Computed values

Zr3SeTe5 (space group P3m1) (-1.6% biaxial strain in the (0001) plane) was studied in HSE12, where its theoretical band gap equals 0.00 eV. InAlP2 (space group P-4m2) (+0.5% biaxial strain in the (110) plane) was studied in BEEF-vdW, where its energy relative to the unstrained cell equals 0.378 meV/atom and its mean in-plane stress, positive in tension equals 0.519 GPa. Within HSE06, Ti2Ge (space group I4/mcm) (remark: doubtful: it includes the strain energy of another functional's geometry) is found to have an energy of formation of -0.63 eV/atom. Cs2RbIr3S6 (space group Cm) was studied in PBEsol, where its bulk modulus equals 77 GPa. Within PET-OMat-S (machine-learned potential), TiPdS2 (space group R-3m) is found to have an elastic constant C44 of 13.81 GPa, a Poisson's ratio (Hill average) of 0.325, a longitudinal speed of sound in a polycrystal of 4.898 km/s, a transverse speed of sound in a polycrystal of 2.493 km/s and an elastic Debye temperature of 315.7 K. Within r2SCAN, MgSc2GeO6 (space group P-3m1) (+1.6% biaxial strain in the (0001) plane) is found to have a volume of 11.9 Å³/atom. NiPtGe (space group F-43m) (on the lattice of PdPtGe) was studied in LDA, where its density of states within about 0.2 eV of the Fermi level equals 0.621 states/eV per atom, its mean Fermi velocity equals 4.853 10⁵ m/s and its largest spin moment on one atom equals 0.000 μB. Within r2SCAN, Sn2CGe (space group P63mc) (remark: without LO-TO splitting) is found to have a top optical phonon of 549 cm-1. Zr3S2Se4 (space group P3m1) was studied in rVV10, where its lowest optical phonon at the zone centre (negative if imaginary) equals 21.81 cm⁻¹. Within r2SCAN, Mg2CdZnO4 (space group R-3m) (at 5 GPa) is found to have a volume of 10.1 Å³/atom. YScIn2N4 (space group P2/m) (+2.4% biaxial strain in the (001) plane) was studied in r2SCAN0, where its theoretical band gap equals 3.47 eV. Nb7Ta (space group I4/mmm) was studied in rev-vdW-DF2, where its density of states within about 0.2 eV of the Fermi level equals 1.492 states/eV per atom.